- Ge migrating along the Si⁴⁺-O-Si⁴⁺ bridge in amorphous SiO2 (model G, site 4, Si-O-Si bond angle 120°): PET-MAD (a learned potential) reaction energy of the hop 0.0757 eV, E_m 0.788 eV
- B diffusion (q = +1) via O-Si⁴⁺-O around site 15 in thick, rough SiO2/Si(001) interface model C (Si-O-Si bond angles of 134° and 142°): PET-MAD (a learned potential) reaction energy of the hop 0.349 eV, E_m 3.08 eV
- O→Si⁴⁺→O hopping pathway for O in a-SiO2 at ε = +3.0% (structure G, site 60, θ(Si–O–Si) = 130°, 148°): PET-MAD (a learned potential) reaction energy of the hop -1.38 eV, E_m 1.58 eV
- C hopping along O-Si⁴⁺-O at a Si(110)/SiO2 interface, model A (around 8: Si-O-Si 129° and 153°) at -0.1% strain: PET-MAD (a learned potential) reaction energy of the hop -0.165 eV, E_m 1.81 eV